First-principles data

r²SCAN ΔSCF on r²SCAN+rVV10 geometries run on bare m-HfO2(-111) surface, surface Hf atom (bonded to 6 O, and to S of the adsorbate; 1.1 Å below the adsorbate-free surface's top heavy atom) beside intact adsorbed EtSH, at a coverage of 0.76/nm² (remark: its lab check passed, but had no case like this; at best metastable, as a reacted form is lower; less sure for a transition metal in a compound) finished: XPS chemical shift of Hf 4f7/2 from the substrate component = 0.15 eV, Hf 4f7/2 CLS in the initial-state approximation, relative to the substrate peak = 0.16 eV, final-state contribution to the Hf 4f7/2 core-level shift relative to the substrate peak = -0.01 eV